Ta2N in P-31m, dissolved Sb, rich limits set by the pure elements or spontaneous vacancies, ignoring other compounds by r2SCAN meta-GGA (remark: this method missed its lab check; this route is in doubt) -> activation energy for Ta-vacancy-mediated diffusion at equilibrium under Ta-rich conditions, referenced to the most stable site 5.41 eV, activation energy for Ta-vacancy-mediated diffusion at equilibrium under N-rich conditions, referenced to the most stable site 3.86 eV
TaN in P-62m, no. 189, cobalt impurity atoms dissolved, rich limits from the elemental reference phases or the onset of spontaneous vacancy formation, neglecting secondary compound phases by PBEsol on r²SCAN geometries (remark: the same calculation in r2SCAN missed its lab check; may not be converged with the cell's size; this route is in doubt) -> activation energy for Ta-vacancy-mediated diffusion at equilibrium under Ta-rich conditions, referenced to the most stable site 6.65 eV, activation energy for Ta-vacancy-mediated diffusion at equilibrium under N-rich conditions, referenced to the most stable site 3.96 eV
Ta2C in P-3m1, dissolved K, rich limits set by the pure elements or spontaneous vacancies, ignoring other compounds by r2SCAN meta-GGA (remark: this method missed its lab check) -> activation energy for Ta-vacancy-mediated diffusion at equilibrium under Ta-rich conditions, referenced to the most stable site 7.48 eV, activation energy for Ta-vacancy-mediated diffusion at equilibrium under C-rich conditions, referenced to the most stable site 6.38 eV